Calculated properties

formula  case  method  remark  result
Cu (111), bare  RuO4 adsorbed on a full inhibitor layer of thiophene (bound by thiophene → C4H3S* + ½ H2; 4.7 per nm²), 1.48 nm² cell, gas at 10 Pa  transition-state theory on rev-vdW-DF2//r2SCAN+rVV10  not checked against measurements; it binds more strongly between the inhibitors; the adsorbed precursor is ionized, so this holds only at about one per cell; with estimated vibrations  log10(θ) at adsorption-desorption equilibrium for the intact molecule, 250 °C, reactions ignored -4.2
amorphous HfO₂ slab terminated by 6.7 F per nm²  MoO2Cl2 adsorbed on a full inhibitor layer of (dimethylamino)trimethylsilane (bound by SiMe3(NMe2) + F* → C2H6N* + SiC3H9F; 2.5 per nm²), less one molecule per cell,, 1.19 nm² cell, gas at 10 Pa  transition-state theory on rev-vdW-DF2//r2SCAN+rVV10  not checked against measurements; one patch of a glass that a learned potential made; the slab has a lower form; with estimated vibrations  log10(θ) at adsorption-desorption equilibrium for the intact molecule, 400 °C, reactions ignored -6.5